formula  space group  functional  result
Ba2Cu7(AsO4)6  P-1, triclinic  DFT-HSE06  phonon mean free path at 50% cumulative lattice thermal conductivity at 300 K (BTE, HSE06) 18.8 nm; HSE06-BTE ratio of four-phonon to total scattering for heat-conducting modes at T = 300 K 17.7 %
Mg2InN  P63/mmc, hexagonal  DFT-HSE06  phonon mean free path at 50% cumulative lattice thermal conductivity at 300 K (BTE, HSE06) 11.9 nm; HSE06-BTE ratio of four-phonon to total scattering for heat-conducting modes at T = 300 K 11.1 %; increase in lattice thermal conductivity on isotopic purification at 300 K (HSE06) 5.0 %
RaGe4O9  P321, trigonal  DFT-HSE06  phonon mean free path at 50% cumulative lattice thermal conductivity at 300 K (BTE, HSE06) 19.4 nm; HSE06-BTE ratio of four-phonon to total scattering for heat-conducting modes at T = 300 K 8.3 %
Mg2VO3  P-3m1  DFT-HSE06  phonon mean free path at 50% cumulative lattice thermal conductivity at 300 K (BTE, HSE06) 25.8 nm; HSE06-BTE ratio of four-phonon to total scattering for heat-conducting modes at T = 300 K 7.1 %
gadolinium orthogallate  Pnma, orthorhombic  DFT-HSE06  phonon mean free path at 50% cumulative lattice thermal conductivity at 300 K (BTE, HSE06) 55.5 nm; HSE06-BTE ratio of four-phonon to total scattering for heat-conducting modes at T = 300 K 6.0 %
LuMoO4  C2/c, monoclinic  DFT-HSE06  phonon mean free path at 50% cumulative lattice thermal conductivity at 300 K (BTE, HSE06) 31.9 nm; HSE06-BTE ratio of four-phonon to total scattering for heat-conducting modes at T = 300 K 5.2 %
KPt4O8  C2/m, monoclinic  DFT-HSE06  phonon mean free path at 50% cumulative lattice thermal conductivity at 300 K (BTE, HSE06) 48.7 nm; HSE06-BTE ratio of four-phonon to total scattering for heat-conducting modes at T = 300 K 16.9 %; increase in lattice thermal conductivity on isotopic purification at 300 K (HSE06) 1.35 %
thallium pentaphosphide  Pmc21, orthorhombic  DFT-HSE06  phonon mean free path at 50% cumulative lattice thermal conductivity at 300 K (BTE, HSE06) 3.8 nm; directionally averaged lattice thermal conductivity κL of the isotopically pure crystal at 300 K from the HSE06 phonon BTE 0.72 W/(m·K); HSE06-BTE ratio of four-phonon to total scattering for heat-conducting modes at T = 300 K 23.0 %; increase in lattice thermal conductivity on isotopic purification at 300 K (HSE06) 0 %
Mg3NiO4  Pm-3m, cubic  DFT-HSE06  phonon mean free path at 50% cumulative lattice thermal conductivity at 300 K (BTE, HSE06) 198.7 nm; HSE06-BTE ratio of four-phonon to total scattering for heat-conducting modes at T = 300 K 5.8 %; increase in lattice thermal conductivity on isotopic purification at 300 K (HSE06) 5.1 %
dinickel orthosilicate  Fd-3m, cubic  DFT-HSE06  phonon mean free path at 50% cumulative lattice thermal conductivity at 300 K (BTE, HSE06) 115.9 nm; HSE06-BTE ratio of four-phonon to total scattering for heat-conducting modes at T = 300 K 3.5 %; increase in lattice thermal conductivity on isotopic purification at 300 K (HSE06) 2.45 %
Mg2GaCr3S8  R-3m, rhombohedral  DFT-HSE06  phonon mean free path at 50% cumulative lattice thermal conductivity at 300 K (BTE, HSE06) 128.1 nm; HSE06-BTE ratio of four-phonon to total scattering for heat-conducting modes at T = 300 K 4.6 %
MgMnGe2O6  C2/c, monoclinic  DFT-HSE06  phonon mean free path at 50% cumulative lattice thermal conductivity at 300 K (BTE, HSE06) 48.5 nm; HSE06-BTE ratio of four-phonon to total scattering for heat-conducting modes at T = 300 K 5.5 %
Sc7Au2Te2  Imm2, orthorhombic  DFT-HSE06  phonon mean free path at 50% cumulative lattice thermal conductivity at 300 K (BTE, HSE06) 43.0 nm; relative weight of four-phonon processes in the scattering of heat-conducting phonons at 300 K with the HSE06 hybrid functional 6.12 %
nickel gallium oxide  Imma, orthorhombic  DFT-HSE06  phonon mean free path at 50% cumulative lattice thermal conductivity at 300 K (BTE, HSE06) 240.6 nm; HSE06-BTE ratio of four-phonon to total scattering for heat-conducting modes at T = 300 K 3.6 %
orthorhombic perovskite calcium manganese oxide  -  DFT-HSE06  phonon mean free path at 50% cumulative lattice thermal conductivity at 300 K (BTE, HSE06) 35.3 nm; HSE06-BTE ratio of four-phonon to total scattering for heat-conducting modes at T = 300 K 6.6 %; fraction of bulk lattice thermal conductivity retained at a grain size of 50 nm at 300 K (HSE06) 61.6 %
CrP2O7  P21, monoclinic  DFT-HSE06  phonon mean free path at 50% cumulative lattice thermal conductivity at 300 K (BTE, HSE06) 16.2 nm; HSE06-BTE ratio of four-phonon to total scattering for heat-conducting modes at T = 300 K 20.6 %
CoAs2O6  P-31m, trigonal  DFT-HSE06  phonon mean free path at 50% cumulative lattice thermal conductivity at 300 K (BTE, HSE06) 41.0 nm; HSE06-BTE ratio of four-phonon to total scattering for heat-conducting modes at T = 300 K 6.0 %
nickel(II) pyrovanadate  P21/c, monoclinic  DFT-HSE06  phonon mean free path at 50% cumulative lattice thermal conductivity at 300 K (BTE, HSE06) 52.5 nm; HSE06-BTE ratio of four-phonon to total scattering for heat-conducting modes at T = 300 K 3.6 %
CrVMoO7  P-1  DFT-HSE06  phonon mean free path at 50% cumulative lattice thermal conductivity at 300 K (BTE, HSE06) 19.2 nm; HSE06-BTE ratio of four-phonon to total scattering for heat-conducting modes at T = 300 K 25.9 %
ZnMo8O10  I41md, tetragonal  DFT-HSE06  phonon mean free path at 50% cumulative lattice thermal conductivity at 300 K (BTE, HSE06) 107.2 nm; HSE06-BTE ratio of four-phonon to total scattering for heat-conducting modes at T = 300 K 1.9 %
BaNi2F6  P-31m, trigonal  DFT-HSE06  phonon mean free path at 50% cumulative lattice thermal conductivity at 300 K (BTE, HSE06) 19.8 nm; HSE06-BTE ratio of four-phonon to total scattering for heat-conducting modes at T = 300 K 9.8 %; fraction of bulk lattice thermal conductivity retained at a grain size of 50 nm at 300 K (HSE06) 68.1 %
Hf2AgN  Cmcm, orthorhombic  DFT-HSE06  phonon mean free path at 50% cumulative lattice thermal conductivity at 300 K (BTE, HSE06) 25.4 nm; HSE06-BTE ratio of four-phonon to total scattering for heat-conducting modes at T = 300 K 10.4 %
barium manganese niobate  P-3m1, trigonal  DFT-HSE06  phonon mean free path at 50% cumulative lattice thermal conductivity at 300 K (BTE, HSE06) 7.4 nm; HSE06-BTE ratio of four-phonon to total scattering for heat-conducting modes at T = 300 K 11.0 %; fraction of bulk lattice thermal conductivity retained at a grain size of 50 nm at 300 K (HSE06) 75.4 %
CrSnAsO6  P42nm  DFT-HSE06  phonon mean free path at 50% cumulative lattice thermal conductivity at 300 K (BTE, HSE06) 129.1 nm; HSE06-BTE ratio of four-phonon to total scattering for heat-conducting modes at T = 300 K 2.2 %
MgVO3  Cmcm, orthorhombic  DFT-HSE06  phonon mean free path at 50% cumulative lattice thermal conductivity at 300 K (BTE, HSE06) 80.3 nm; HSE06-BTE ratio of four-phonon to total scattering for heat-conducting modes at T = 300 K 19.8 %
Y2GaTe  Cmcm, orthorhombic  DFT-HSE06  phonon mean free path at 50% cumulative lattice thermal conductivity at 300 K (BTE, HSE06) 22.7 nm; HSE06-BTE ratio of four-phonon to total scattering for heat-conducting modes at T = 300 K 12.7 %
Y2Sc2Tl2O  I4/mmm, tetragonal  DFT-HSE06  phonon mean free path at 50% cumulative lattice thermal conductivity at 300 K (BTE, HSE06) 62.0 nm; HSE06-BTE ratio of four-phonon to total scattering for heat-conducting modes at T = 300 K 9.7 %
wolframite nickel tungsten oxide  -  DFT-HSE06  phonon mean free path at 50% cumulative lattice thermal conductivity at 300 K (BTE, HSE06) 30.1 nm; HSE06-BTE ratio of four-phonon to total scattering for heat-conducting modes at T = 300 K 3.9 %
Hg3ZnTe4  I-42m, tetragonal  DFT-HSE06  phonon mean free path at 50% cumulative lattice thermal conductivity at 300 K (BTE, HSE06) 63.1 nm; HSE06-BTE ratio of four-phonon to total scattering for heat-conducting modes at T = 300 K 29.0 %; increase in lattice thermal conductivity on isotopic purification at 300 K (HSE06) 0.2 %
CuFeO3  R-3, rhombohedral  DFT-HSE06  phonon mean free path at 50% cumulative lattice thermal conductivity at 300 K (BTE, HSE06) 60.5 nm; HSE06-BTE ratio of four-phonon to total scattering for heat-conducting modes at T = 300 K 4.2 %
Sc7In3N2  Cmmm  DFT-HSE06  phonon mean free path at 50% cumulative lattice thermal conductivity at 300 K (BTE, HSE06) 49.8 nm; HSE06-BTE ratio of four-phonon to total scattering for heat-conducting modes at T = 300 K 4.3 %
La4AuTe3  Cmmm, orthorhombic  DFT-HSE06  phonon mean free path at 50% cumulative lattice thermal conductivity at 300 K (BTE, HSE06) 29.3 nm; HSE06-BTE ratio of four-phonon to total scattering for heat-conducting modes at T = 300 K 14.3 %